Computed values

## phosphorus (P), nanosheet
PET-OMat-S (machine-learned potential) results
remark: without LO-TO splitting
highest optical phonon frequency at Γ: 461 cm-1

## tetragonal lithium sodium oxide (LiNaO) in P4/nmm, no. 129, -1.6% isotropic strain within the (001) plane
DFT-PBEsol results
remark: without LO-TO splitting
highest optical phonon frequency at Γ: 600 cm-1

## trigonal copper tin fluoride (Cu₂SnF₆) in P3̄1m, no. 162
SevenNet-0 (machine-learned potential) results
remark: without LO-TO splitting
highest optical phonon frequency at Γ: 391 cm-1

## monoclinic cesium sodium selenide (CsNa₃Se₆) in Cm, no. 8
PET-MAD-S 1.6 (machine-learned potential) results
remark: without LO-TO splitting
highest optical phonon frequency at Γ: 257 cm-1